DFT results

When Ni on Ge's site in rutile GeO2 (P42/mnm) (charge -1, spin 1/2, about D2h symmetry, nucleus: Ge with 6 O at 1.81 to 1.92 Å, 3.43 Å from the atom with the most spin, mean of 4 alike) is calculated with PBEsol on HSE06 geometries, the ⁷³Ge NQCC (eQV_zz/h) is 28.0 MHz and the spin density integrated over the atom's Voronoi cell is 0.004 electrons.